With HSE06 with spin-orbit coupling, we obtain for SbBrF2 (Ama2) a Rashba coefficient of the valence edge in HSE06 of 0.05 eV Å, an overall share of the conduction edge's spins on one axis in HSE06 of 99 %, an excess of the least direct gap over the band gap with spin-orbit coupling in HSE06 of 0.11 eV, an overall share of the valence edge's spins on one axis in HSE06 of 65 % and a valley splitting of the valence edge in HSE06 of 0.000 meV.